At the GGA-PBEsol level, Br substituting for S in Mg4SSeTe2 (Amm2) (1 in 4) shows a ΔE_sub of 1.40 eV.

At the PET-OMAD-S (machine-learned potential) level, a bismuth dopant on a mercury site in Ba2CuHgS4 (P4/mmm, No. 123) (1-in-4 replacement) shows a ΔE_sub of 0.84 eV.

According to SevenNet-0 (machine-learned potential), Ge substituting for Al in AlB3N4 (Pm) (1 in 4) (remark: doubtful: it includes the strain energy of another functional's geometry) has a ΔE_sub of 2.94 eV.

According to GGA-PBEsol, a bismuth dopant on a tellurium site (next to 2 Ga) in AlGaS2Te (Imm2, No. 44) (1-in-6 replacement) has a ΔE_sub of 1.16 eV.

According to PET-OMat-S (machine-learned potential), an arsenic dopant on a phosphorus site in GaP (1-in-16 replacement) has a ΔE_sub of 0.23 eV.

At the TPSS level, an indium dopant on a titanium site in ScTiN2 (Pmmn, No. 59) (1-in-8 replacement) (remark: doubtful: it includes the strain energy of another functional's geometry) shows a ΔE_sub of 5.11 eV.

According to r2SCAN meta-GGA, a bromine dopant on a sulfur site (site 1 of 3) in SnGeS3Se (P1, No. 1) (1-in-18 replacement) has a ΔE_sub of 0.52 eV.

According to r2SCAN meta-GGA, an arsenic dopant on a selenium site in Hg3SeTe2 (I-4m2, No. 119) (1-in-5 replacement) has a ΔE_sub of 1.05 eV.